Simulation summary

PET-MAD-S 1.6 (machine-learned potential) run on monoclinic Cu2GaBSe3S (Pm) finished: shear modulus (Hill average) = 35.79 GPa, Young's modulus (Hill average) = 92.76 GPa, highest zone-centre vibration of the computed cell = 703.5 cm⁻¹, energy of mixing from Cu2GaBSe4 and Cu2GaBS4 in the Ama2 structure = 3.233 meV/atom, Poisson's ratio (Hill average) = 0.296, longitudinal speed of sound in a polycrystal = 4.820 km/s
PBEsol run on tetragonal ScPtAu (I4mm), Ti at the Sc position (Ti_{Sc}), 11.1% Ti substitution finished: density of states within about 0.4 eV of the Fermi level = 0.471 states/eV per atom
HSE06 run on In4Ga3AlAs8 (Pm), neutral As vacancy (site 7 of 8), 32-atom cell (remark: doubtful) finished: calculated widest gap near the Fermi level = 0.550 eV
HSE06 run on hexagonal ZnWN2 (P63/mmc), (11-20)-oriented surface, film 7.2 angstroms in thickness finished: electron affinity = 3.38 eV
HSEsol run on InAlS2 (Ima2) finished: calculated widest gap near the Fermi level = 1.708 eV, calculated gap between filled and empty levels = 1.708 eV
r2SCAN+rVV10 run on rhombohedral Ti5Al2C3 (R-3m), Cr at the Al position (Cr_{Al}), substituted fraction x = 1/8 finished: density of states within about 0.4 eV of the Fermi level = 0.395 states/eV per atom, spin polarisation near the Fermi level = 1.58 %, net spin moment of the cell = 3.771 μB, largest spin moment on one atom = 3.722 μB
HSE06 run on trigonal SrAg2SeTe (P3m1) finished: volume = 27.3 Å³ per atom
LDA run on monoclinic MgNi4Al8 (C2/m), neutral antisite Ni on the Al sublattice (Ni_{Al}) (14-fold site), 26 atoms per supercell finished: density of states within about 0.4 eV of the Fermi level = 0.391 states/eV per atom
PBE0 run on monoclinic zirconium germanate (ZrGeO4) (C2/c), Sc at the Zr position (Sc_{Zr}), substituted fraction x = 1/4 (remark: doubtful: a hybrid seldom loses a moment, so this one has probably kept a false state from its start) finished: calculated widest gap near the Fermi level = 5.776 eV, calculated gap between filled and empty levels = 0.000 eV, net spin moment of the cell = 0.000 μB, largest spin moment on one atom = 0.000 μB
r2SCAN run on orthorhombic MgAl2Te4 (Ama2) finished: calculated band gap = 1.41 eV
PBEsol run on orthorhombic CaCu2GaGe (Imm2), (010)-oriented surface, film 12.2 angstroms in thickness finished: surface energy = 1.23 J/m²
HSE06 run on RuPt (R-3m), (10-11) surface, 7.0 Å film (remark: doubtful: it includes the strain energy of another functional's geometry) finished: surface energy = 2.37 J/m²
PBEsol run on monoclinic CsMgTlTe2 (C2/m) finished: formation energy = -0.75 eV per atom
r2SCAN run on tetragonal NpOs2Si2 (I4/mmm), (100)-oriented surface, film 4.1 angstroms in thickness (remark: doubtful) finished: surface energy = 2.36 J/m²
r2SCAN run on Ir2NiO6 (P42/mnm), (001) surface, 9.2 Å film (remark: doubtful: it includes the strain energy of another functional's geometry) finished: surface energy = 2.61 J/m²
OFR2 run on tetragonal Fe4Al3B2 (P4/mmm), Si at the Al position (Si_{Al}) (next to 2 Al, 4 B and 8 Fe), substituted fraction x = 1/12 (remark: doubtful: it includes the strain energy of another functional's geometry) finished: substitution energy = 0.23 eV
PET-OMAD-S (machine-learned potential) run on Li2RhGa (F-43m), neutral Rh-on-Ga antisite, 32-atom cell, from the pure elements finished: formation energy = 1.71 eV
r2SCAN run on orthorhombic iridium(III) sulfide (Ir2S3) (Pbcn) finished: formation energy = -0.53 eV per atom; vs experimental value: formation enthalpy -234 kJ/mol, or -0.485 eV/atom
r2SCAN run on tetragonal ScGeTe (P4/nmm) finished: formation energy = -0.87 eV per atom
EAM (force field) run on tetragonal Ag4Al5 (I4/mmm) finished: volume = 16.7 Å³ per atom
v2-sregTM run on RhAuIn4, thin film exposing the (101) face, slab thickness ca. 7 Å, Miller indices {111} in the underlying cubic lattice, Tl substitution at the outermost In positions (remark: doubtful) finished: density of states within about 0.2 eV of the Fermi level = 0.539 states/eV per atom
PET-OMat-S (machine-learned potential) run on cubic Ti2Rh6B (Fm-3m), (111)-oriented surface, film 9.0 angstroms in thickness finished: surface energy = 2.06 J/m²
r2SCAN run on tetragonal Sc2Pd2Ag (P4/mbm), neutral antisite Sc on the Ag sublattice (Sc_{Ag}), 30-atom supercell, referenced to the pure elements finished: formation energy = -0.43 eV
r2SCAN+SOC run on monoclinic Hf3Co4Ge2Si2 (C2/m), Y at the Hf position (Y_{Hf}) (6-fold site), substituted fraction x = 1/9 (remark: doubtful: it includes the strain energy of another functional's geometry) finished: substitution energy = -0.14 eV